Computed values

Crystal  Symmetry  Method  Result
Cs3Y2PuTe6  C2/m  r2SCAN+rVV10  effective electron mass in the b direction 6.2 m₀; electron effective mass along a direction 6° from [100] 20 m₀
orthorhombic Hf2TaGe6  C222, No. 21  r2SCAN meta-GGA  elastic stiffness C44 86.6 GPa; elastic stiffness C55 91.8 GPa; elastic stiffness C66 112 GPa
Na3LuAt6  C2  r2SCAN+rVV10  dNN(Lu–At) 3.08 Å; dNN(Na–At) 3.21 Å
tetragonal Zr4AlGe7  I-4m2, No. 119  r2SCAN meta-GGA  mean Bader basin volume V_Bader of Zr 14.7 Å^3; mean Bader basin volume V_Bader of Al 13.1 Å^3; mean Bader basin volume V_Bader of Ge 20.9 Å^3
orthorhombic LaIr2Ge4  Pnma, No. 62  r2SCAN meta-GGA  mean Bader basin volume V_Bader of La 19.5 Å^3; mean Bader basin volume V_Bader of Ir 21.3 Å^3; mean Bader basin volume V_Bader of Ge 16.0 Å^3
alpha-Tb2S3  -  r2SCAN shifted to the HSE06 gap  RI at 589 nm (along a) 2.87; RI at 589 nm (along b) 2.86; refractive index n in the crystallographic c direction at λ = 589 nm 2.90
monoclinic KAgBiF5  C2/c, No. 15  r2SCAN meta-GGA  calculated band gap Eg 3.47 eV
BaCa2(PO4)2  R-3  r2SCAN meta-GGA  electron effective mass 2.10 m₀
tetragonal InHfRuO6  P42nm, No. 102  r2SCAN shifted to the HSE06 gap  calculated absorption onset energy minus bandgap 0.23 eV; photon energy hν at the 10 per micron onset of direct absorption 2.92 eV; α at 589 nm (direct transitions only) 0.00 per μm; ideal PCE at 0.5 μm absorber thickness (direct transitions only) 14.0 %
LaMgCuAg  F-43m  r2SCAN meta-GGA  La 5d partial density of states at the Fermi level per eV per La atom 2.49; La 4f partial density of states at the Fermi level per eV per La atom 0.14; Cu 3d partial density of states at the Fermi level per eV per Cu atom 0.17; Ag 4d partial density of states at the Fermi level per eV per Ag atom 0.093
LaMg6Ge2  P4/mmm  r2SCAN meta-GGA  mean Bader basin volume V_Bader of La 24.9 Å^3; mean Bader basin volume V_Bader of Mg 16.8 Å^3; mean Bader basin volume V_Bader of Ge 38.1 Å^3
CaHfNi2Al4  Amm2  r2SCAN meta-GGA  Ca 3d partial density of states at the Fermi level per eV per Ca atom 0.35; Hf 5d partial density of states at the Fermi level per eV per Hf atom 1.01; Ni 3d partial density of states at the Fermi level per eV per Ni atom 0.32; Al 3p partial density of states at the Fermi level per eV per Al atom 0.30
rhombohedral Sr3YCoO6  R-3c, No. 167  r2SCAN+U  dNN(Co–O) 1.99 Å; dNN(Y–O) 2.25 Å; dNN(Sr–O) 2.56 Å
orthorhombic ZrTaAs  Pnma, No. 62  r2SCAN meta-GGA  CIE L* 78; redness (a*) -1; CIELAB b* (+ yellow, − blue) 3; metric chroma C*ab 4
tetragonal Y4ZrIr5  P4/mmm, No. 123  r2SCAN meta-GGA  dNN(Zr–Ir) 2.81 Å; dNN(Y–Ir) 2.93 Å
tetragonal MgTaNi14  P4/mmm, No. 123  r2SCAN meta-GGA  Ni–Ni nearest-neighbor distance 2.45 Å; dNN(Mg–Ni) 2.51 Å; dNN(Ta–Ni) 2.51 Å